Simulation summary

formula, case, method, remark, zero-point correction to the transition-state energy (relative to the separated reactants) [eV]
α-cristobalite SiO2(101) with 4.9 NH2 per nm², "etch step (*O)SiF3 + HF(g) + H2O(g) → *OH + H2O(g) + SiF4(g) (HF breaking the last Si-O back bond, with H2O as the proton's relay; once the site has reacted with 2 HF), 1.63 nm² cell", r2SCAN+rVV10, "the saddle covers only a later part of the step; the surface is metastable, as it has a lower form", 0.17